First-principles data

r²SCAN gives Sc3Cu (Pnma) a calculated density of 3.94 g/cc, an energy above the convex hull of competing phases of 20 meV per atom, an atomisation energy per atom of 4.12 eV per atom and a total density of states (TDOS) at EF of 0.39 per eV per atom.
r2SCAN+rVV10, harmonic gives Sr2SnBi2 (Immm) a lowest optical phonon frequency ω_opt(Γ) in r2SCAN (< 0 if imaginary) of 46 1/cm, a r2SCAN frequency of the highest-lying Γ phonon before the LO-TO correction of 133 1/cm, a min. cell-doubling phonon freq. (r2SCAN, imaginary as negative) of -23 1/cm, a frequency of the most unstable phonon mode from r2SCAN (negative, or 0 if all modes are stable) of -23 1/cm and an upper limit of the r2SCAN phonon spectrum of 136 1/cm.